Simulation summary

Compound  Space group  Theory  Result
CuGeAsS  R3m  r2SCAN meta-GGA  bulk over shear modulus 1.90; longitudinal sound speed 5.08 km/s; transverse sound speed 2.82 km/s; mean sound speed 3.14 km/s; Debye temperature 344 K; minimum lattice thermal conductivity 0.81 W/(m K)
C$_{10}$H$_{12}$Cl$_2$N$_2$  P2$_1$/c  r²SCAN+rVV10 shifted to the HSE06 gap  onset of direct absorption at 1 per μm 3.63 eV; calculated onset above band gap 0.01 eV; onset of direct absorption at 10 per μm 3.64 eV; direct absorption at 589 nm 0.00 per μm; efficiency of an ideal solar cell 0.5 μm thick by direct absorption 0.8 %